Computed values

slab model of the antipolar orthorhombic Pbca ZrO₂ (211) surface (free-standing, 2 cation layers), indices in the a, b, c = 10.1, 5.3, 5.1 Å setting, adsorbate-free by one-shot HSE06 on r²SCAN+rVV10 orbitals and geometries (remark: not checked against measurements; it may have no barrier to the lower form; only metastable; the k-mesh can miss a band edge) => IP (average of both sides) 7.67 eV, electron affinity averaged over both surfaces 2.48 eV, calculated band gap Eg (counting any surface states) 5.19 eV
freestanding (010)-oriented HfO₂ thin film 6 cation layers thick, cut from the ferroelectric orthorhombic Pca2_1 phase, bulk P along [001], H₂O surface density of 4 per 26 Å² on each of the two faces by HSE06 on r²SCAN+rVV10 geometries (remark: this method missed its lab check; some molecules are loosely bound and turn easily; sensitive to the arrangement of H; the k-mesh can miss a band edge) => ionisation potential from the bulk valence band maximum averaged over the two faces 8.68 eV
unsupported 12-cation-layer Hf₀.₅Zr₀.₅O₂ (001) slab cleaved from the monoclinic P21/c phase, alternating Hf and Zr planes, bare surfaces by one-shot HSE06 on r²SCAN+rVV10 orbitals and geometries (remark: not checked against measurements; the k-mesh can miss a band edge) => ionization energy (IE) on the side with the higher vacuum energy 8.08 eV, ionization potential (IP) at the face with the lower vacuum level 7.79 eV, electron affinity of the surface with the higher vacuum level 3.19 eV, EA (lower-vacuum-level face) 2.90 eV, calculated band gap Eg (counting any surface states) 4.89 eV